With r²SCAN+rVV10, we obtain for Sr6P3N [R-3, no. 148] a magnetic moment per atom of 0.00 μ_B/atom.
Calculations on Ti9Cd2Tl2Al2C5 [P-6m2, no. 187] with r²SCAN+rVV10 yield a magnetic moment per atom of 0.00 μ_B/atom.
With r²SCAN+U, we obtain for Gd7Cu16ZnO32 [P1, no. 1] (remark: the magnetic order is undecided) a magnetic moment per atom of 0.14 μ_B/atom.
With DFT-r2SCAN, we obtain for VSi2O6 [P-1, no. 2] (remark: the magnetic order is undecided) a magnetic moment per atom of 0.11 μ_B/atom.
Calculations on Zn3Mn2Ta6O20 [P1, no. 1] with r²SCAN+U yield a magnetic moment per atom of 0.00 μ_B/atom.
Calculations on CsZr4N5 [R-3m, no. 166] with DFT-PBEsol yield a magnetic moment per atom of 0.00 μ_B/atom.
Calculations on tetragonal Nb5Ge3 with DFT-r2SCAN yield a magnetic moment per atom of 0.00 μ_B/atom.
Calculations on Ti2OsO6 [Pbcn] with DFT-r2SCAN yield a magnetic moment per atom of 0.00 μ_B/atom.
With DFT-r2SCAN, we obtain for Y3O4F [Cmc21] a magnetic moment per atom of 0.00 μ_B/atom.
With DFT-r2SCAN, we obtain for La2Mg3Si3O12 [I41/acd, no. 142] a magnetic moment per atom of 0.00 μ_B/atom.
Calculations on Sr3Sb2O [P-62m, no. 189] with DFT-r2SCAN yield a magnetic moment per atom of 0.00 μ_B/atom.
Calculations on AcO [P3m1] with r²SCAN+rVV10 yield a magnetic moment per atom of 0.00 μ_B/atom.